Calculated properties

Calculations on TlPbHgCl5 in C2/c with r²SCAN+rVV10 yield a formation energy of -1.10 eV/atom.